Calculated properties

According to PBEsol, AcRuCoO6 [P312, No. 149] has a density of states within about 0.4 eV of the Fermi energy of 0.528 states/eV per atom, a spin polarization P close to the Fermi level of 26.70 % and a maximum local spin moment of 1.245 μ_B.

According to PBEsol, ordered Ru2Si0.5Ge0.5 [Pmc21, No. 26] has a density of states within about 0.4 eV of the Fermi energy of 0.836 states/eV per atom, a Voigt–Reuss–Hill shear modulus of 107.0 GPa, a Young's modulus (Voigt–Reuss–Hill average) of 284.0 GPa, a VRH Poisson's ratio of 0.327, a polycrystalline longitudinal elastic wave velocity vl of 6.271 km/s and a vt (polycrystal) of 3.182 km/s.

According to rev-vdW-DF2, Al3Ga4N4P3 [Imm2] (+3% uniaxial strain along [010]) has a density of states within about 0.4 eV of the Fermi energy of 0.048 states/eV per atom, an E_strain of 7.028 meV atom⁻¹ and a uniaxial stress (+ tensile, − compressive) of 5.036 GPa.

At the r2SCAN level, Sr4Sc2C [I41/amd] (at 1.5 GPa) shows a density of states within about 0.4 eV of the Fermi energy of 1.843 states/eV per atom.